DFT results

Q: What does HSE give for Ca1 P1 Zn1 (C2/m)?
A: The calculated direct band gap is 1.260 eV.

Task: estimate the HSE result for the (100) surface of Pd2AuGa2 (P4/mbm) (10.7 Å film) (remark: doubtful).
Answer: density of states within about 0.2 eV of the Fermi energy 0.371 states/eV per atom